DFT results

1. hexagonal Rh5B4 (P63/mmc, hexagonal): DFT-r2SCAN cell parameter a 3.322 Å, c-axis length 20.32 Å, ρ_calc 9.542 g/cm^3, average nearest-neighbor distance 2.125 Å, shortest bond length from Rh to its first coordination sphere 2.071 Å, distance from Rh to its farthest first-shell neighbor 2.291 Å; vs experiment: a = 3.306, c = 20.394 Å (hexagonal), density = 9.6 g/cm³ (hexagonal, theoretical density from lattice)